First-principles data

At the HSE06 on r²SCAN geometries level, a Ga atom (bonded to 4 O; to 5 O without the defect; 2.27 Å from the defect) at an O vacancy holding one H (charge -1; as H on metal; the missing O was bonded to 2 Ga and 2 Zn; nearest metals Zn at 1.3 Å, Zn at 1.6 Å, Ga at 2.3 Å, In at 2.8 Å and Ga at 3.2 Å) in a-InGaZnO4 obtained at a quenching rate of 3 K ps⁻¹ (remark: such values missed their lab check; a learned potential made the glass; it may ionize in a larger cell; metals trap two of the electrons, and in HSE06 such forms are almost never as stable as charge +1) shows a ⁷¹Ga quadrupolar coupling constant C_Q of 20.3 MHz.